Computed values

r2SCAN with HSE06 band edges predicts that IrTc on top of amorphous HfO₂ (remark: a learned potential made the glass; doubtful) has a Schottky barrier Φ_p of 3.418 eV.
r2SCAN with HSE06 band edges predicts that In₃Cd on top of amorphous SiO₂ (remark: a learned potential made the glass; doubtful) has a Schottky barrier Φ_p of 5.262 eV.
r2SCAN with HSE06 band edges gives Nb3Cu on amorphous ZrO2 (remark: a learned potential made the glass; doubtful) a Schottky barrier Φ_p of 3.964 eV.
r2SCAN with HSE06 band edges predicts that crystalline AgZr on top of amorphous HfO₂ (remark: a learned potential made the glass; doubtful) has a Schottky barrier Φ_p of 4.374 eV.
r2SCAN with HSE06 band edges predicts that Cr on amorphous Al2O3 (remark: a learned potential made the glass; doubtful) has a Schottky barrier Φ_p of 4.182 eV.
r2SCAN with HSE06 band edges gives Ni₃Re on top of amorphous Al₂O₃ (remark: a learned potential made the glass; doubtful) a Schottky barrier Φ_p of 3.876 eV.
r2SCAN with HSE06 band edges predicts that crystalline Mo₃Ir on top of amorphous HfO₂, with 4.5 interfacial O atoms per nm² (remark: a learned potential made the glass; doubtful) has a Schottky barrier Φ_p of 3.456 eV.
r2SCAN with HSE06 band edges gives crystalline Mo₃VC₄ on top of amorphous Al₂O₃ (remark: a learned potential made the glass; doubtful) a Schottky barrier Φ_p of 3.925 eV.
r2SCAN with HSE06 band edges predicts that largely disordered Cu₃Zr on top of amorphous ZrO₂, with 7 interfacial O atoms per nm² (remark: a learned potential made the glass; doubtful) has a Schottky barrier Φ_p of 4.104 eV.
r2SCAN with HSE06 band edges predicts that Ru on top of amorphous HfSiO₄ (remark: a learned potential made the glass; doubtful) has a Schottky barrier Φ_p of 4.15 eV.
r2SCAN with hybrid band edges gives amorphous LuScO₃/4H-SiC (remark: a learned potential made the glass) a valence band discontinuity (hole barrier) of 2.182 eV.
r2SCAN with HSE06 band edges predicts that crystalline Zr₃TaN₄ on top of amorphous ZrO₂, with 7 interfacial O atoms per nm² (remark: a learned potential made the glass; doubtful) has a Schottky barrier Φ_p of 3.694 eV.
r2SCAN with hybrid band edges predicts that amorphous Hf₀.₆P₀.₄O₂.₂/GaN (remark: a learned potential made the glass) has a valence band discontinuity (hole barrier) of 1.54 eV.
r2SCAN with hybrid band edges gives amorphous Hf2Sc2O7 on GaN (remark: a learned potential made the glass) a valence band discontinuity (hole barrier) of 1.027 eV.
r2SCAN with HSE06 band edges gives Al on amorphous SiO2 (remark: a learned potential made the glass; doubtful) a Schottky barrier Φ_p of 5.33 eV.
r2SCAN with HSE06 band edges predicts that La₃Co on top of amorphous HfO₂ (remark: a learned potential made the glass; doubtful) has a Schottky barrier Φ_p of 4.647 eV.
r2SCAN with hybrid band edges predicts that amorphous Nb₀.₈P₀.₂O₂.₅/4H-SiC (remark: a learned potential made the glass) has a valence band discontinuity (hole barrier) of 1.992 eV.
r2SCAN with HSE06 band edges predicts that largely disordered Ni₃Zr on top of amorphous Al₂O₃ (remark: a learned potential made the glass; doubtful) has a Schottky barrier Φ_p of 4.72 eV.
r2SCAN with HSE06 band edges gives Ru3V on amorphous ZrO2 (remark: a learned potential made the glass; doubtful) a Schottky barrier Φ_p of 3.636 eV.
r2SCAN with HSE06 band edges gives largely disordered AgSr on top of amorphous HfO₂, with 4.5 interfacial O atoms per nm² (remark: a learned potential made the glass; doubtful) a Schottky barrier Φ_p of 4.313 eV.
r2SCAN with HSE06 band edges gives crystalline Ti₃Rh on top of amorphous HfO₂, with 7 interfacial O atoms per nm² (remark: a learned potential made the glass; doubtful) a Schottky barrier Φ_p of 4.111 eV.
r2SCAN with HSE06 band edges gives crystalline Mo₃Tc on top of amorphous ZrO₂, with 2 interfacial O atoms per nm² (remark: a learned potential made the glass; doubtful) a Schottky barrier Φ_p of 3.749 eV.
r2SCAN with HSE06 band edges gives AlTi on top of amorphous SiO₂ (remark: a learned potential made the glass; doubtful) a Schottky barrier Φ_p of 5.151 eV.
r2SCAN with HSE06 band edges predicts that crystalline Hf₃Sc on top of amorphous Al₂O₃ (remark: a learned potential made the glass; doubtful) has a Schottky barrier Φ_p of 4.73 eV.
r2SCAN with hybrid band edges predicts that amorphous Si0.8Ti0.2O1.22N0.52 on 4H-SiC (remark: a learned potential made the glass) has a valence band discontinuity (hole barrier) of 1.401 eV.
r2SCAN with HSE06 band edges predicts that W3Cr on amorphous HfSiO4 (remark: a learned potential made the glass; doubtful) has a Schottky barrier Φ_p of 4.52 eV.
r2SCAN with hybrid band edges gives amorphous B₂Sr₂O₅/GaN (remark: a learned potential made the glass) a valence band discontinuity (hole barrier) of 1.179 eV.
r2SCAN with HSE06 band edges predicts that largely disordered AlZn on top of amorphous ZrO₂ (remark: a learned potential made the glass; doubtful) has a Schottky barrier Φ_p of 4.208 eV.
r2SCAN with hybrid band edges predicts that amorphous Ba₂P₂O₇/4H-SiC (remark: a learned potential made the glass) has a valence band discontinuity (hole barrier) of 2.115 eV.
r2SCAN with HSE06 band edges predicts that crystalline MoNi on top of amorphous ZrO₂, with 4.5 interfacial O atoms per nm² (remark: a learned potential made the glass; doubtful) has a Schottky barrier Φ_p of 3.384 eV.
r2SCAN with HSE06 band edges predicts that largely disordered PtY on top of amorphous ZrO₂, with 4.5 interfacial O atoms per nm² (remark: a learned potential made the glass; doubtful) has a Schottky barrier Φ_p of 4.24 eV.
r2SCAN with HSE06 band edges gives crystalline V₃HfN₄ on top of amorphous HfO₂, with 7 interfacial O atoms per nm² (remark: a learned potential made the glass; doubtful) a Schottky barrier Φ_p of 2.445 eV.